Calculated properties

formula, symmetry, system, theory, remark, result
Al4AsSb3, "I-42m, no. 121", "neutral arsenic monovacancy, 32-atom cell", DFT-LDA, doubtful, M_tot per cell 0.003 Bohr magnetons; maximum local spin moment 0.001 Bohr magnetons
FeSi2, Cmce, "Co substituting for Si (site 1 of 2), 1 in 16", r2SCAN+rVV10, -, M_tot per cell 5 Bohr magnetons; maximum local spin moment 1.800 Bohr magnetons
Mg2FeH6, "Fm-3m, no. 225", "neutral iron monovacancy, 36-atom cell", PBEsol0, "doubtful: the k-mesh, or the interpolation on it, may be too coarse", M_tot per cell 0.500 Bohr magnetons; maximum local spin moment 0.034 Bohr magnetons
FrMnCl3, "P6_3/mmc, no. 194", "aluminum-on-manganese substitution, 1 in 6", DFT (PBEsol), -, M_tot per cell 24 Bohr magnetons; maximum local spin moment 4.273 Bohr magnetons
CaNi2RuO6, "R3, no. 146", "neutral nickel monovacancy (site 2 of 2), 40-atom cell", HSE06 hybrid DFT, -, M_tot per cell 20 Bohr magnetons; maximum local spin moment 1.813 Bohr magnetons
YBiO2I2, -, "tellurium-on-iodine substitution (next to 1 Bi, 4 I, 4 O and 4 Y) in a sheet, 1 in 8", rMS-RPBEl, doubtful, M_tot per cell 0.333 Bohr magnetons; maximum local spin moment 0.132 Bohr magnetons
CuGaTi2O6, R3, "Mn substituting for Cu, 1 in 4", DFT (PBEsol), -, M_tot per cell 4 Bohr magnetons; maximum local spin moment 4.226 Bohr magnetons
InGa5Al2As8, "R3m, no. 160", "lead-on-aluminum substitution (site 1 of 2), 1 in 6", mBEEF, doubtful, M_tot per cell 0.375 Bohr magnetons; maximum local spin moment 0.046 Bohr magnetons
Mn2Ta2O7, "C2/m, no. 12", "vanadium-on-tantalum substitution, 1 in 6", DFT (PBEsol), not the ground state, M_tot per cell 30 Bohr magnetons; maximum local spin moment 4.122 Bohr magnetons
Mg2Zn3S4Se, "Cm, no. 8", "neutral zinc monovacancy (next to 4 S), 30-atom cell", DFT (PBEsol), "doubtful: the moment doesn't fit the electron count, so bands are partly filled on this k-mesh", M_tot per cell 0.674 Bohr magnetons; maximum local spin moment 0.126 Bohr magnetons
CoI3, C2/m, "neutral H interstitial, 32-atom cell", BEEF-vdW, -, M_tot per cell 1.001 Bohr magnetons; maximum local spin moment 0.796 Bohr magnetons
PbCd3SSe3, Pmm2, "Sb substituting for Pb, 1 in 4", DFT (PBEsol), -, M_tot per cell 1 Bohr magnetons; maximum local spin moment 0.284 Bohr magnetons
U2N2Te, I4/mmm, "S substituting for N, 1 in 10", HISS, -, M_tot per cell 21 Bohr magnetons; maximum local spin moment 1.638 Bohr magnetons
Cs2Mn3Se4, "Ibam, no. 72", "neutral manganese monovacancy (site 1 of 2), 36-atom cell", r2SCAN meta-GGA, not the ground state, M_tot per cell 53 Bohr magnetons; maximum local spin moment 4.489 Bohr magnetons
Al2B4N5As, "R3, no. 146", "neutral nitrogen monovacancy (site 2 of 3), 48-atom cell", DFT (PBEsol), -, M_tot per cell 1 Bohr magnetons; maximum local spin moment 0.104 Bohr magnetons
CrPd6Zn, "Pmmm, no. 47", "nickel-on-palladium substitution (next to 2 Cr, 8 Pd and 2 Zn), 1 in 24", BEEF-vdW, doubtful, M_tot per cell 0.810 Bohr magnetons
scheelite ZrGeO4, -, "erbium-on-zirconium substitution, 1 in 4", OFR2, -, M_tot per cell 3.99 Bohr magnetons; maximum local spin moment 3.027 Bohr magnetons
HP3-SiS2, -, "manganese-on-silicon substitution, 1 in 8", r2SCAN meta-GGA, -, M_tot per cell 3.001 Bohr magnetons; maximum local spin moment 3.208 Bohr magnetons
SnGe3Si12, "P1, no. 1", "neutral silicon monovacancy (site 2 of 12), 48-atom cell", DFT (PBEsol), "doubtful: the moment doesn't fit the electron count, so bands are partly filled on this k-mesh", M_tot per cell 1.082 Bohr magnetons; maximum local spin moment 0.081 Bohr magnetons
ZnBi2F8, "C2/m, no. 12", "oxygen-on-fluorine substitution (next to 1 Bi and 1 Zn), 1 in 32", r2SCAN meta-GGA, -, M_tot per cell 1 Bohr magnetons; maximum local spin moment 0.846 Bohr magnetons
Ca4IrO6, R-3c, "Cd substituting for Ir, 1 in 4", DFT-LDA, -, M_tot per cell 5 Bohr magnetons; maximum local spin moment 0.899 Bohr magnetons
Ba3Hf2ZrO9, "P-3m1, no. 164", "tantalum-on-hafnium substitution, 1 in 6", BEEF-vdW, "doubtful: the moment doesn't fit the electron count, so bands are partly filled on this k-mesh", M_tot per cell 0.554 Bohr magnetons; maximum local spin moment 0.153 Bohr magnetons
Ga2Te5, "I4/m, no. 87", "molybdenum-on-gallium substitution, 1 in 8", DFT (PBEsol), "doubtful: the moment doesn't fit the electron count, so bands are partly filled on this k-mesh", M_tot per cell 1.296 Bohr magnetons; maximum local spin moment 0.847 Bohr magnetons
MgCd2Hg2Te5, "Cm, no. 8", "antimony-on-cadmium substitution (site 2 of 2), 1 in 6", mTASK, "doubtful: the moment doesn't fit the electron count, so bands are partly filled on this k-mesh", M_tot per cell 0.778 Bohr magnetons; maximum local spin moment 0.258 Bohr magnetons